Calculated properties

La_Ca in CaCo3B2 (P6/mmm, #191) (1 in every 6 substituted) was studied in TM (remark: doubtful: it includes the strain energy of another functional's geometry), where its energy of substitution equals -0.37 eV.

Neutral V_N (site 2 of 3) in In8N3P2As3 (Pm, #6) (32 atoms per supercell, pure elements as reference) was studied in MACE-MPA-0 (machine-learned potential), where its formation energy E_f equals 0.20 eV.

a (110)-oriented MoPt2Si2Ge surface (Pmc2_1, #26) (9.8 Å thin film) was studied in DFT-r2SCAN, where its mean nearest-neighbour distance equals 2.418 Å, its separation of the film's two opposite outermost atomic planes equals 9.766 Å and its shortest interatomic distance d_min equals 2.347 Å.

Se substituting for Li in ilmenite-type LiNbO3 (R-3) (1 in 8) was studied in AM05, where its computed largest gap near EF equals 1.969 eV and its computed ε(lowest unoccupied) − ε(highest occupied) equals 0.000 eV. In the lab, undoped LiNbO3 (R3c) shows a band gap of 4.0 eV (approximate value).

Within DFT-r2SCAN, Br_O in zircon-type LuVO4 (I4_1/amd, #141) (1 in every 24 substituted) is found to have a net μ_spin per cell of 1 μB and a max. atomic spin moment ms of 0.742 μB.

Y8Co3CuS4 (Cm, #8) was studied in DFT-PBEsol, where its density of states N(E) averaged over approximately EF ± 0.4 eV equals 0.670 states/eV per atom and its alloy formation enthalpy from the Cmcm parent compounds Y2CuS and Y2CoS equals 2.569 meV/atom.

Hg2Zn3Se4Te (Cm, #8) was studied in revPBE0, where its computed E_gap equals 1.35 eV.

Bi2YInO6 (Pc) was studied in MACE-MPA-0 (machine-learned potential), where its heat of formation equals -2.02 eV atom⁻¹.

Within GLLB-SC, β-Ga2Se3 (Cc, #9) is found to have a computed E_gap of 2.25 eV. In experiments on it, the band gap is 1.98 eV (β, 300 K, electrical).

Within DFT-r2SCAN, Te substituting for Cl (site 2 of 3) in Na4AgCl5 (C2/m) (1 in 15) is found to have a computed largest gap near EF of 2.094 eV and a computed ε(lowest unoccupied) − ε(highest occupied) of 0.581 eV.

Within PET-MAD-S 1.6 (machine-learned potential), Po_Se (next to 1 Be) in MgBeSe2 (Cm, #8) (1 in every 24 substituted) is found to have an energy of substitution of 2.00 eV.

Within DFT-PBEsol, Sr6Pt2Pd (P-31m, #162) is found to have a density of states N(E) averaged over approximately EF ± 0.2 eV of 0.496 states/eV per atom, a VRH shear modulus G of 12.65 GPa, a VRH-averaged elastic modulus E of 33.21 GPa, a single-crystal elastic constant C11 of 44.88 GPa, a single-crystal elastic constant C12 of 21.63 GPa and a single-crystal elastic constant C13 of 22.04 GPa.

Within HISS, a (101)-oriented La2Y4Sn3O2 surface (I4/mmm, #139) (9.1 Å thin film) (remark: doubtful: it includes the strain energy of another functional's geometry) is found to have a surface energy σ of 1.00 J/m2.

The (311) surface of Ni2B (Fm-3m) (8.7 Å film) was studied in DFT (LDA) (remark: doubtful: it includes the strain energy of another functional's geometry), where its surface energy σ equals 2.97 J/m2.

a (11-20)-oriented CaLaAsSe surface (R3m, #160) (6.4 Å thin film) was studied in DFT-PBEsol, where its VBM depth below vacuum equals 3.50 eV.

a (11-20)-oriented HfZr2MoC4 surface (R3m, #160) (6.5 Å thin film) was studied in DFT-r2SCAN, where its computed E_gap equals 0.00 eV.

Within DFT-HSE06, a (11-20)-oriented Ni2AgAl3 surface (P3m1, #156) (6.9 Å thin film) (remark: doubtful) is found to have a density of states N(E) averaged over approximately EF ± 0.2 eV of 0.332 states/eV per atom.

Within DFT-r2SCAN, Fe8Sn (I4/mmm, #139) (remark: doubtful: it relaxed to a cell whose proportions differ from the given one's by over 8%) is found to have a V/N of 12.9 Å³ per atom.

Sc2Ru4GaAl (P4/mmm, #123) was studied in DFT-PBEsol, where its density of states N(E) averaged over approximately EF ± 0.4 eV equals 0.990 states/eV per atom.

Within SevenNet-0 (machine-learned potential), Sr2ScO3F (P4/nmm, #129) is found to have a heat of formation of -3.31 eV atom⁻¹.

Within DFT-r2SCAN, neutral P_i in BaYPt2P2 (P-3m1, #164) (24-atom simulation cell) is found to have a density of states N(E) averaged over approximately EF ± 0.4 eV of 0.346 states/eV per atom.

Al_Co in Sc3Co2Pd (P4/mmm, #123) (1 in every 8 substituted) was studied in DFT-r2SCAN (remark: doubtful), where its net μ_spin per cell equals 3.363 μB.

Within DFT-PBEsol, Hf12IrPt3 (Fm-3, #202) is found to have a V/N of 18.8 Å³ per atom.

Within OFR2, neutral V_Pd in Pt6PdSn (P4/mmm, #123) (32-atom simulation cell) is found to have a density of states N(E) averaged over approximately EF ± 0.4 eV of 0.992 states/eV per atom.